Formula; Space group; System; Functional; Remark; Result
tetragonal SrTiO3; I4/mcm; Os on Ti's site, charge +2, spin 1, about C1 symmetry, nucleus: Sr with 12 O at 2.66 to 2.88 Å, 3.42 Å from the atom with the most spin, mean of 2 alike; PBEsol on HSE06 geometries; "some of the distortion may be the host's own; the isotropic part lacks core polarization"; "isotropic ⁸⁷Sr hyperfine coupling a -0.87 MHz; axial ⁸⁷Sr hyperfine coupling b (A∥ = a + 2b) -0.14 MHz"
cubic zinc sulfide (ZnS); F-43m; Hg substituting for Zn at an intrinsic stacking fault (ISF) on (111), charge 0; r2SCAN; -; "Bader charge of Hg (on the site nearest the fault plane) 0.59 e; distance from Hg to its nearest atom (on the site nearest the fault plane) 2.51 Å; Bader charge of Hg (far from the fault) 0.58 e; distance from Hg to its nearest atom (far from the fault) 2.518 Å; relaxation volume (far from the fault) 11.1 Å³"
Si2N2O; Cmc21; C on N's site next to P on Si's site, charge -1, spin 1/2, about C1 symmetry, nucleus: N with 2 Si at 1.72 to 1.73 Å and 1 P at 1.74 Å, 1.74 Å from the atom with the most spin; DD-PBE0 on HSE06 geometries; this charge is never the stable one; "isotropic ¹⁴N hyperfine coupling a 23.4 MHz; axial ¹⁴N hyperfine coupling b (A∥ = a + 2b) 1.58 MHz; quadrupole coupling eQVzz/h of ¹⁴N -3.01 MHz; net spin on the atom (in its Voronoi cell) 0.040 electrons"
Rh(CH3C(O)CHC(CH2)O)(acac) adsorbed on Rh(100); -; acac: acetylacetonate; rev-vdW-DF2; this method missed its lab check; formation energy (against Rh(s), CH4(g), H2O(g) and H2(g)) 8.51 eV